{"compound": "amorphous InGaZnO4 (cooled at 270 K/ps)", "system": "Zn atom (bonded to 4 O at 1.90 to 2.12 Å), defect-free, quenched sample 6", "method": "HSE06 on r²SCAN geometries", "remark": "such values missed their lab check; a learned potential made the glass; the sign means little, as η is near 1", "⁶⁷Zn C_Q [MHz]": 24.9}